First-principles data

Calculations on rhombohedral NaTbSe<sub>2</sub> (R-3m, #166) with PBEsol, with HSE06's band energies yield an acoustic phonon contribution to electron resistivity (to the nearest 5%) of 0.00 %, a momentum relaxation time τ<sub>m</sub> of electrons of 11 fs, a μ<sub>e</sub> (best axis, full e–ph matrix elements) of 46 cm2/V·s, an abs(S) at n<sub>e</sub> = 10¹⁸ cm⁻³ (same model) of 490 μV K⁻¹, an electron density-of-states effective mass (HSE06) of 1.24 m_e and an in-plane (basal) mobility of electrons in a uniaxial crystal of 46 cm2/V·s.

With PBEsol, with HSE06's band energies, we obtain for MoSeS (P-3m1) an acoustic phonon contribution to electron resistivity (to the nearest 5%) of 15 %, a momentum relaxation time τ<sub>m</sub> of electrons of 32 fs, a μ<sub>e</sub> (best axis, full e–ph matrix elements) of 100 cm2/V·s, an abs(S) at n<sub>e</sub> = 10¹⁸ cm⁻³ (same model) of 590 μV K⁻¹, an electron density-of-states effective mass (HSE06) of 3.38 m_e and an electron mobility perpendicular to the c axis of 100 cm2/V·s.